Calculated properties

* sapphire (Al₂O₃), chlorine on the oxygen site adjacent to gallium on the aluminum site (Cl_O–Ga_Al), charge +2, spin 1/2, about C1 symmetry, nucleus: Al with 5 O at 1.77 to 2.04 Å and 1 Cl at 2.27 Å, 2.01 Å from the atom with the most spin: DD-PBE0 on HSE06 geometries (remark: the isotropic part lacks core polarization) isotropic ²⁷Al hyperfine coupling a -9.59 MHz, axial ²⁷Al hyperfine coupling b (A∥ = a + 2b) 0.80 MHz
* wurtzite AlN [P63mc], Sc on Al's site next to a vacancy of Al, charge -1, spin 1, about Cs symmetry, nucleus: Al with 4 N at 1.87 to 1.89 Å, 1.89 Å from the atom with the most spin, mean of 2 alike: PBEsol on HSE06 geometries (remark: the isotropic part lacks core polarization) isotropic ²⁷Al hyperfine coupling a -9.76 MHz, axial ²⁷Al hyperfine coupling b (A∥ = a + 2b) 0.57 MHz